Q: What does r2SCAN+rVV10 give for AlN (wurtzite), Fe content 25% of cation sites (fully relaxed, single Al36Fe12N48 SQS) (remark: the gap is narrow, which makes responses unsure; an electronic state is unsure)?
A: The effective polar phonon frequency perpendicular to c is 632 cm-1 and the effective polar-mode frequency along the c-axis is 574 cm-1.